First-principles data

PBEsol (partly with r²SCAN force constants) + T-matrix and Boltzmann transport run on zinc-blende gallium(III) arsenide, substitutional nickel impurity at the gallium site (Ni_{Ga}), defect charge -1, spin moment 2 μB, concentration 1·10²⁰ cm⁻³, neglecting scattering by free electrons and holes (remark: the same calculation in r2SCAN missed its lab check on dopants that give free carriers; the defect's scattering is probably a little low; leaves out scattering by the defect's spin or reorientation; from a small supercell, whose images affect the defect strongly; sensitive to a small gap between the defect's levels) finished: average rate of phonon scattering by defects at 0.5 THz = 0.52 ns⁻¹, average rate of phonon scattering by defects at 1 THz = 46 ns⁻¹, average rate of phonon scattering by defects at 1.5 THz = 86 ns⁻¹, average rate of phonon scattering by defects at 2 THz = 40 ns⁻¹, average rate of phonon scattering by defects at 3 THz = 33 ns⁻¹, average rate of phonon scattering by defects at 4 THz = 4.6 ns⁻¹